First-principles data

crystal; symmetry; system; method; remark; result
Pd12In3Sn; #123; -; r2SCAN; -; density of states within about 0.4 eV of the Fermi level 0.676 states/eV per atom
MoGa12; #204; -; LDA; -; density of states within about 0.4 eV of the Fermi level 0.326 states/eV per atom
Ba4AgAu2Bi; #160; R3m ordering, 50% unlike pairs; r2SCAN; -; "density of states within about 0.4 eV of the Fermi level 0.577 states/eV per atom; energy relative to the R-3m order 0.863 meV/atom"
Cd3Hg4S3Se4; #160; lattice parameters set to Cd3Pb4S3Se4 values; optPBE-vdW; doubtful: a control may not isolate what it is meant to, or may not be quite as described; density of states within about 0.4 eV of the Fermi level 0.231 states/eV per atom
Cr3NbHf2N6; P3m1; -; TASK; -; "density of states within about 0.4 eV of the Fermi level 0.278 states/eV per atom; spin polarisation near the Fermi level 14.72 %; largest spin moment on one atom 3.056 μB"
WV2MoSe8; Cm; -2.4% biaxial strain in the (100) plane; HSE06+D3(BJ); -; density of states within about 0.4 eV of the Fermi level 0.160 states/eV per atom
C12H36Br2P4Tc; #121; pressurized to 3 GPa; PBEsol; -; "density of states within about 0.4 eV of the Fermi level 0.061 states/eV per atom; spin polarisation near the Fermi level -68.23 %; largest spin moment on one atom 0.879 μB"
Rb2MoWCl12; #166; biaxially strained by +4.5% in the (0001) plane; r2SCAN; doubtful: the average over energy may be far from the value at the Fermi level itself, and can even change the other way; density of states within about 0.4 eV of the Fermi level 0.467 states/eV per atom
MnFe5CoGe; #10; biaxially strained by +1% in the (100) plane; PBEsol; doubtful: the average over energy may be far from the value at the Fermi level itself, and can even change the other way; density of states within about 0.4 eV of the Fermi level 1.011 states/eV per atom
Sc8AlInBi2N4; #44; biaxially strained by +1% in the (001) plane; r2SCAN; -; "density of states within about 0.4 eV of the Fermi level 0.464 states/eV per atom; energy relative to the unstrained cell 2.123 meV/atom; mean in-plane stress, positive in tension 1.961 GPa"
URuB4; #65; [001] axis strained uniaxially by +1%; r²SCAN+rVV10; -; "density of states within about 0.4 eV of the Fermi level 0.829 states/eV per atom; energy relative to the unstrained cell 1.213 meV/atom; uniaxial stress, positive in tension 3.586 GPa"
Hf3NbO8; #65; [010] axis strained uniaxially by +3%; PBEsol; -; "density of states within about 0.4 eV of the Fermi level 0.405 states/eV per atom; energy relative to the unstrained cell 12.84 meV/atom; uniaxial stress, positive in tension 13.20 GPa"
PtSbSe; P213; -; MS-PBEl; -; density of states within about 0.4 eV of the Fermi level 0.424 states/eV per atom
In5MnPt6; #71; -; r²SCAN+rVV10; -; "density of states within about 0.4 eV of the Fermi level 0.362 states/eV per atom; spin polarisation near the Fermi level -3.42 %; largest spin moment on one atom 4.273 μB"
VPdPt; Fddd; -; mBEEF; -; density of states within about 0.4 eV of the Fermi level 0.726 states/eV per atom
Sr3Zn6Ga3PbGe2; #42; -; LDA; -; density of states within about 0.4 eV of the Fermi level 0.264 states/eV per atom
ScHf3C2Te2; #164; P-3m1 ordering, 17% unlike pairs; r2SCAN; -; "density of states within about 0.4 eV of the Fermi level 0.306 states/eV per atom; energy relative to the P3m1 order -0.005 meV/atom"
Mn7Fe2O6; C2/m; on the lattice of Mn7Ga2O6; r²SCAN+rVV10; -; "density of states within about 0.4 eV of the Fermi level 0.352 states/eV per atom; spin polarisation near the Fermi level -33.39 %; largest spin moment on one atom 3.747 μB"
Hf4NiAs; P4/mcc; -; BEEF-vdW; -; density of states within about 0.4 eV of the Fermi level 0.875 states/eV per atom
HfPtVS6; #149; -; LDA; -; "density of states within about 0.4 eV of the Fermi level 0.414 states/eV per atom; spin polarisation near the Fermi level 77.82 %; largest spin moment on one atom 0.998 μB"
BaO6; #15; -; BEEF-vdW; -; density of states within about 0.4 eV of the Fermi level 0.708 states/eV per atom
Cr2TaNbC4; #166; R-3m ordering, 40% unlike pairs; GAM; -; "density of states within about 0.4 eV of the Fermi level 0.419 states/eV per atom; spin polarisation near the Fermi level 32.82 %; largest spin moment on one atom 2.345 μB"
α-V3S; -; -; TM; -; density of states within about 0.4 eV of the Fermi level 0.812 states/eV per atom
CdPbAs2; #38; -; LAK; -; density of states within about 0.4 eV of the Fermi level 0.214 states/eV per atom
TiTa2NbS8; P2/m; +1.8% shear strain between [100] and [001]; rVV10; -; "density of states within about 0.4 eV of the Fermi level 0.515 states/eV per atom; energy relative to the unstrained cell 0.315 meV/atom; shear stress 0.273 GPa"
Cu5Al7; #38; -; HSE12; -; density of states within about 0.4 eV of the Fermi level 0.250 states/eV per atom
FeCo4Pt6Rh; Pmm2; -; vdW-DF2; -; "density of states within about 0.4 eV of the Fermi level 1.215 states/eV per atom; spin polarisation near the Fermi level -33.74 %; largest spin moment on one atom 2.812 μB"
Pd8Si2Bi; #12; -; r²SCAN+SOC; -; density of states within about 0.4 eV of the Fermi level 0.376 states/eV per atom
PbO2; Pnma; -1.5% biaxial strain in the (010) plane; PBEsol; doubtful: the average over energy may be far from the value at the Fermi level itself, and can even change the other way; density of states within about 0.4 eV of the Fermi level 0.542 states/eV per atom
Ni2In-type Mn2Sn; -; magnetic ordering: ferromagnetic; LDA; -; "density of states within about 0.4 eV of the Fermi level 0.990 states/eV per atom; spin polarisation near the Fermi level -24.75 %; largest spin moment on one atom 2.551 μB"
Ir5NiSi6; #12; -; BEEF-vdW; -; density of states within about 0.4 eV of the Fermi level 0.238 states/eV per atom
Ni3Au6Sn2Bi; #156; -; HLE17; -; density of states within about 0.4 eV of the Fermi level 0.451 states/eV per atom